ωB97X-D3(BJ) predicts that the initial complex formed between NiCl2 and SiCl2 in the gas phase en route to the insertion product Ni(SiCl3)Cl (triplet state) has a Ni–Cl distance (bond broken in the reaction) of 2.37 Å, a bond order (Mayer) of the Ni–Cl bond broken on going from reactants to products of 0.47, a Ni-Si internuclear distance for the bond formed in going from reactants to products of 2.84 Å, a Mayer bond order of the Ni–Si bond formed in the reaction of 0.08, a Si-Cl internuclear distance for the bond formed in going from reactants to products of 2.25 Å and a Mayer bond order of the Si–Cl bond formed in the reaction of 0.80. DD-PBE0 on HSE06 geometries gives As on Si's site next to Si on C's site in 4H-SiC [P63mc] (4H polytype, charge 0, spin 1/2, on the hexagonal site of C and the quasi-cubic site of Si, about Cs symmetry, nucleus: Si with 4 C at 1.86 to 1.89 Å, 2.81 Å from the atom with the most spin, mean of 2 alike) (remark: this charge is never the stable one) an atomic spin population (Voronoi partitioning) of 0.024 electrons. DFT-HSE06 predicts that an aluminum–carbon defect pair (Al_C–C_i) in diamond (C) (charge 0, spin 1/2, about C1 symmetry, nucleus: Al with 5 C at 1.79 to 2.24 Å, part of the defect, 4.11 Å from the atom with the most spin) (remark: the isotropic part lacks core polarization) has an isotropic component of the aluminum-27 hyperfine interaction of 1.45 MHz and a b(²⁷Al) = (A∥ − A_iso)/2 of 1.21 MHz. r2SCAN on r2SCAN+rVV10 geometries predicts that an N atom (in C4H12NSi; bonded to 2 C and Si, and to In of the surface) of the adsorbed product of the step O-H* + SiH2(NEt2)2 → O-SiH2(NEt2)* + HNEt2 on hydroxylated (111) surface of bixbyite-type In2O3 with a bridging OH coverage of 3.4 nm⁻² (0.56 nm⁻² coverage) (remark: the product may have lower forms) has a ground-state q_Bader(N) of -1.46 e, a Bader charge on core-ionised N, counting the hole's positive charge of -1.31 e and a Bader electrons gained by the adsorbate upon core-hole creation (overestimates the charge transfer) of 0.23. ωB97X-D3(BJ) gives gaseous TeMePh (name: methyl(phenyl)tellurium) a shortest center-to-ligand Te-C distance of 2.095 Å, a longest center-to-ligand Te–C distance of 2.117 Å and an angle C-Te-C of 97 degrees. ωB97X-D3(BJ) gives the gas-phase oxygen transfer Rh(hfac)(CO) + N2O → RhO(hfac)(CO) + N2 (hfac: hexafluoroacetylacetonate) a newly formed Rh–O bond distance in product 1 of 1.74 Å, a Mayer bond index for the Rh-O bond formed in the first product of 1.59 and a Rh Hirshfeld charge (first product) of 0.41 e. DFT-r2SCAN gives an O vacancy holding one H (charge 0; as H on metal; the missing O was bonded to 2 In and 1 Ga; nearest metals In at 2.0 Å, In at 2.1 Å, Ga at 2.2 Å, Ga at 3.4 Å and In at 3.5 Å) in amorphous InGaZnO4 quenched at 270 K/ps (remark: not checked against measurements; a learned potential made the glass; the structure isn't a minimum in HSE06; this form is never the stable one in HSE06) a square root of the second central moment of the full EPR spectrum due to In, Ga and H hyperfine interactions of 307.5 mT, a standard deviation of the full EPR spectrum due to In, Ga and H hyperfine splittings excluding the largest-contributing nucleus of 82.7 mT and a spin participation ratio (as a fraction of a cell of about 170 atoms) of 0.056. RPBE//r2SCAN+rVV10 gives the reaction N-H* + GaMe3 → N-GaMe2* + CH4 (first ligand exchange) on TiN(111) surface with every next-layer N site occupied by NH (periodic surface cell, 0.93 nm²) (remark: r2SCAN+rVV10 missed its lab check on barriers) a ΔE‡ (from the adsorbed state) of 1.31 eV, an apparent activation energy (TS relative to the separated reactants) of 1.68 eV, a reverse activation energy from the adsorbed products of 1.83 eV and a max(Ej − Ei) over all states i and later states j of the reaction path, including the desorbed state of 1.68 eV. PBEsol on r2SCAN+rVV10 geometries predicts that a w-AlN(0001) capacitor (Cr(001) electrodes, shorted, V = 0) (8-cation-layer monodomain film, abrupt interfaces, body-centered cubic chromium strained to match) (remark: the same calculation in r2SCAN+rVV10 missed its lab check; sensitive to spin; includes any change in the interface's bonding) has a ΔφBn on switching P from pointing toward the electrode to pointing away from it of -0.01 eV. dielectric-dependent r2SCAN hybrid on r2SCAN geometries predicts that interstitial Pt at the 90° Shockley partial in Si [Fd-3m] (Burgers vector 1/6⟨112⟩, line along ⟨110⟩, glide plane (111), core structure: glide set, with the double-period reconstruction, one defect per 15.4 Å of line) (remark: the same calculation in r2SCAN missed its lab check) has an Eb to the dislocation (q = 0, Eb > 0 attractive) of 1.24 eV. DFT-HSE06 gives a silver–magnesium defect pair (Ag_Zn–Mg_Zn) in wurtzite ZnO [P6_3mc] (charge 0, spin 1/2, about C1 symmetry, nucleus: O with 3 Zn at 1.95 to 1.96 Å and 1 Ag at 2.23 Å, 2.23 Å from the atom with the most spin) an a_iso(¹⁷O) of -29.9 MHz, a ¹⁷O anisotropic hfi parameter (A∥ − a)/2 of -22.1 MHz, an e²qQ/h for ¹⁷O of -1.80 MHz, a ηQ of 0.45, an atomic spin population (Voronoi partitioning) of 0.129 electrons and a s contribution to the site's PAW-sphere spin magnetisation of 0.005 electrons. r2SCAN+rVV10 predicts that the ligand transfer F* + BCl3 → Cl* + BFCl2, which hands Cl to a top La atom (originally bonded to 9 F; already with 1 Cl in place of as many F) on LaF3(0001) (1.33 nm² cell) (remark: not checked against measurements; other bonds change too) has a ΔE_reaction, most strongly bound state found to noninteracting products of 1.27 eV. DFT-HSE06 gives a germanium–oxygen defect pair (Ge_Si–O_i) in alpha-quartz SiO2 [P3_221] (energetically preferred configuration in each charge state) (remark: not checked against measurements) a relaxation volume of the defect with charge 0 of 17.1 Å^3, a rate of change of formation energy with (001) in-plane biaxial tensile strain at charge 0 of -38 meV/%, a dE_f/dε for uniaxial stress ∥ [100] (ε > 0 in tension, q = 0, min. over orientations) of -23 meV/% and a strain derivative of the defect formation energy for uniaxial stress along [100] (tensile strain positive), charge state 0, maximum over defect orientations of -15 meV/%. PBEsol ΔSCF on r2SCAN+rVV10 geometries predicts that an F atom (bonded to 2 Ga of the surface) of reacted HF (split into F (on Ga) and H (on O)) on clean β-Ga2O3(010) surface (0.73 nm⁻² coverage) (remark: not checked against measurements; the surface is metastable, as it has a lower form; other products may be lower) has a ΔBE(F 1s) vs. F bonded to H in HF(g) of -2.97 eV. binary-encounter-Bethe (BEB) theory on G0W0 levels//ωB97X-D3(BJ) gives gaseous GeH3(vinyl) (name: vinylgermane) (remark: not checked against measurements) a peak position of the electron-impact ionization cross section of 65 eV. DFT-r2SCAN gives an O atom (bonded to 3 Ga at 1.88 to 2.00 Å) in amorphous Ga-Zn oxide (Ga:Zn = 5:1) (defect-free, quenched sample 8) (remark: such values missed their lab check; a learned potential made the glass) a ¹⁷O quadrupole coupling constant (C_Q) of 4.88 MHz and an asymmetry parameter η of the electric field gradient tensor of 0.48. ωB97M-V//r2SCAN+rVV10 predicts that the reaction Sn* + 4 F* + 3 NH3(g) → Sn vacancy + SnF(NH2)3(g) + 3 HF(g) at a top Sn atom (originally bonded to 5 O and 1 F) on fluorinated rutile SnO2(110) (9.3 F/nm²) (1.29 nm^2 surface supercell) (remark: r2SCAN+rVV10 missed its lab check on which materials etch; sensitive to the slab's thickness) has an overall ΔE per removed atom of 7.26 eV. LAK on r2SCAN geometries gives a metal with a share of the trapped electrons at an O vacancy holding one H (charge -1; with two electrons trapped on metals) in a-GaZnO (Ga:Zn = 1:1) (remark: such values missed their lab check; a learned potential made the glass; some sites may ionize in a larger cell; some sites aren't minima in HSE06; some sites include a lasting rearrangement of the glass) a mean absolute ⁶⁷Zn quadrupolar coupling constant C_Q over 23 sites where that atom is Zn of 28.7 MHz, a ⁶⁷Zn NMR quadrupolar coupling magnitude abs(C_Q), lowest of 23 Zn sites of 14.4 MHz, a largest absolute ⁶⁷Zn quadrupole coupling constant C_Q among 23 sites occupied by Zn of 54.0 MHz, a 1σ variation over 23 Zn sites in the unsigned ⁶⁷Zn NMR quadrupolar coupling C_Q of 10.6 MHz, a ⟨abs(C_Q)⟩ of ⁶⁷Zn over 4 sites bonded to 2 O of 45.0 MHz and a ⟨abs(C_Q)⟩ of ⁶⁷Zn over 18 sites bonded to 3 O of 24.5 MHz. rev-vdW-DF2//r2SCAN+rVV10 predicts that the reaction H2(g) + CH3* → H* + CH4(g) (exchange with a surface group; the molecule's H atom bonds to the surface group's C atom, and the rest of the molecule stays on the surface) at a surface Ga atom at the trench's edge on otherwise clean GaAs(001)-β2(2×4) (a neighbouring As bears H, 2.55 nm² cell) (remark: not checked against measurements) has a ΔE‡ (from the adsorbed state) of 1.46 eV, an apparent activation energy (TS relative to the separated reactants) of 1.40 eV, a reverse activation energy from the adsorbed products of 1.38 eV and a max(Ej − Ei) over all states i and later states j of the reaction path, including the desorbed state of 1.46 eV. r2SCAN + harmonic transition-state theory gives a near-interface oxygen vacancy in the a-Al2O3/ZnO(11-20) stack (0.5 Å into the ZnO from interface 1, total charge +2, reaction: H in the O vacancy + H on a nearby anion → the vacancy + H2) (remark: one path at one site in one model; the reactants have a lower arrangement; only H's modes are counted; no tunnelling; not checked against measurements) a forward-rate isotope ratio, H over D, at T = 125 °C of 2.6 and a forward-rate isotope ratio, H over D, at T = 400 °C of 2.0. ωB97M-V//r2SCAN+rVV10 predicts that the reaction O-SiH2(NEt2)* + H2O → O-SiH2(OH)* + HNEt2 (co-reactant's ligand exchange; following O-H* + SiH2(NEt2)2 → O-SiH2(NEt2)* + HNEt2; the grafted Si is bonded to one O of the surface) on hydroxylated m-HfO2(-111) with 2.3 terminal and 2.3 bridging OH groups per nm² (periodic surface cell, 1.31 nm²) (remark: not checked against measurements; the by-product is still bonded) has a reaction energy from separated reactants to adsorbed products, before desorption of -0.54 eV and a desorption energy of the gaseous product of 0.16 eV. r2SCAN+rVV10//rev-vdW-DF2 predicts that the reaction Ir(EtCp)(cod)* → Ir(cyclo[C(CHCH3)CHCHCHCH])(cod)* + H* on Ir(111) precovered with 5.6 CO per nm² (1.61 nm² cell, cod: 1,5-cyclooctadiene) (remark: the same calculation in rev-vdW-DF2 missed its lab check on clean surfaces' barriers; the barrier may be too high, as the path starts above the reactants' lowest state; any barrier to entering the layer is left out; only an estimate, as no saddle converged) has a transition-state energy referenced to the vapor-phase reactant of -0.75 eV. harmonic transition-state theory on r2SCAN+rVV10//rev-vdW-DF2 predicts that the reaction SiHF2* → SiF2* + H* on Pt(111) (remark: the same calculation in rev-vdW-DF2 missed its lab check on barriers; the saddle is mainly another motion than the bond's breaking) has a log10 k_fwd (s⁻¹) at 200 °C of 11.9, a log10 k_fwd (s⁻¹) at 300 °C of 11.9, a log10 k_fwd (s⁻¹) at 400 °C of 12.0 and a log10 of the reverse rate constant in s⁻¹ at 300 °C, per site at unit coverages of 0.8. DFT-PBEsol predicts that a 4-atom palladium cluster supported on β-Si3N4(10-10) bearing 4.5 NH2 and 4.5 NH per square nanometre (lowest-lying isomer found, unreacted with the support) (remark: the same calculation in r2SCAN+rVV10 missed its lab check; may include a change of the surface itself) has a cluster binding energy per atom vs. separated adatoms on the surface (positive = bound) of 0.59 eV and a detachment energy of one atom to an isolated adatom of 1.27 eV.